DFT results

Compound	Space group	Theory	Energy of mixing from AgCd2GaTe4 and AgHg2GaTe4 in the I-42m structure [meV/atom]
GaHgCdAgTe4	I-4	Hartree-Fock	0.294